Simulation summary

At the r2SCAN+D3(BJ) level, a neutral Ga vacancy (site 4 of 8) in Ga4PAs3 [P3m1] (48-atom cell, from the pure elements) (remark: doubtful: it includes the strain energy of another functional's geometry) shows a ΔE_f of 4.79 eV.

According to HSE06, the neutral Ga_Al defect in Sr3Ga3Al2 [P21/m, No. 11] (32-atom cell, from the pure elements) (remark: doubtful: it includes the strain energy of another functional's geometry) has a ΔE_f of -0.28 eV.

According to PET-OMAD-S (machine-learned potential), the neutral V_S defect (next to 3 Hg and 1 Zn) in HgZnSSe [Pm, No. 6] (32-atom cell, from the pure elements) has a ΔE_f of 1.29 eV.

At the r²SCAN level, the neutral V_Se defect (site 1 of 2) in Sc5AsSe4 [Immm, No. 71] (30-atom cell, from the pure elements) shows a ΔE_f of 4.13 eV.

According to SevenNet-0 (machine-learned potential), the neutral Ag_Te defect (next to 1 Ag and 3 Pt) in Pt3Ag3Te8 [R-3m, No. 166] (28-atom cell, from the pure elements) has a ΔE_f of 0.88 eV.

At the r²SCAN level, the neutral Ba_i defect in Ba2CaTaO6 [C2/m, No. 12] (30-atom cell, from the pure elements) shows a ΔE_f of 0.81 eV.

According to PBEsol, the neutral Ge_Ti defect in Hf3Ti3Ge2Si [P31m, No. 157] (27-atom cell, from the pure elements) has a ΔE_f of 1.10 eV.

At the r²SCAN level, the neutral H_i defect in LaIrGe [P63/mmc, No. 194] (24-atom cell, from the pure elements) shows a ΔE_f of -0.29 eV.

According to LDA, the neutral V_Ni defect in WPt2Ni2 [C2/m, No. 12] (30-atom cell, from the pure elements) (remark: doubtful: it includes the strain energy of another functional's geometry) has a ΔE_f of 2.09 eV.

At the PBEsol level, the neutral Ga_i defect in Ga6As5Sb [Pmm2, No. 25] (24-atom cell, from the pure elements) (remark: doubtful) shows a ΔE_f of 2.04 eV.

At the PET-OMat-S (machine-learned potential) level, the neutral V_Ti defect in ZrTiFe2 [P4/mmm, No. 123] (32-atom cell, from the pure elements) shows a ΔE_f of 3.99 eV.

At the GAM level, a neutral H interstitial in NbW5Mo2 [C2/m] (24-atom cell, from the pure elements) (remark: doubtful: it includes the strain energy of another functional's geometry) shows a ΔE_f of 0.86 eV.

At the r²SCAN level, the neutral V_Mg defect (site 3 of 3) in Mg5In [Cmmm, No. 65] (36-atom cell, In-rich) shows a ΔE_f of 0.75 eV.

According to SevenNet-0 (machine-learned potential), a neutral Li interstitial in GaGe2Sb [I-42d] (32-atom cell, from the pure elements) has a ΔE_f of -0.73 eV.

At the SCAN+rVV10 level, a neutral Sn-on-Pb antisite (site 1 of 2) in Pb4SnS5 [C2/m] (30-atom cell, from the pure elements) (remark: doubtful: it includes the strain energy of another functional's geometry) shows a ΔE_f of 0.48 eV.

According to SevenNet-0 (machine-learned potential), a neutral In vacancy (site 2 of 7) in In7GaTe3Se5 [P3m1] (48-atom cell, from the pure elements) (remark: doubtful: it includes the strain energy of another functional's geometry) has a ΔE_f of 0.73 eV.

At the optB88-vdW level, the neutral V_Se defect (site 3 of 3) in Pt2Se3Te [P2/m, No. 10] (24-atom cell, from the pure elements) shows a ΔE_f of 2.04 eV.

According to OFR2, the neutral Sc_Pd defect (site 3 of 4) in ScPd9Ag2 [P4/mmm, No. 123] (24-atom cell, from the pure elements) (remark: doubtful: it includes the strain energy of another functional's geometry) has a ΔE_f of -2.60 eV.

According to HSE06, the neutral Ti_Rh defect (next to 4 Mg, 6 Rh and 4 Ti) in MgTi2Rh3 [P4/mmm, No. 123] (24-atom cell, from the pure elements) (remark: doubtful: it includes the strain energy of another functional's geometry) has a ΔE_f of 3.03 eV.

At the r²SCAN level, the neutral V_Al defect (site 3 of 3) in La2Ag3GaAl4 [P-4m2, No. 115] (30-atom cell, from the pure elements) shows a ΔE_f of 1.54 eV.

According to PET-OMat-S (machine-learned potential), the neutral V_Y defect (14-fold site) in Y3Ru2Ni [P4/mmm, No. 123] (24-atom cell, from the pure elements) (remark: doubtful: a label or description may not fit the structure that was computed) has a ΔE_f of 4.53 eV.

At the PBEsol level, the neutral Se_Cd defect (site 2 of 3) in Cd3Zn2Se4Te [Cm, No. 8] (30-atom cell, from the pure elements) shows a ΔE_f of 2.51 eV.

At the rVV10 level, the neutral V_S defect (site 2 of 4) in Hf3NbS8 [P-3m1, No. 164] (36-atom cell, from the pure elements) shows a ΔE_f of 1.91 eV.

At the vdW-DF3-opt1 level, a neutral Rb-on-K antisite defect in RbK2Bi [Fm-3m] (32-atom cell, from the pure elements) shows a ΔE_f of 0.10 eV.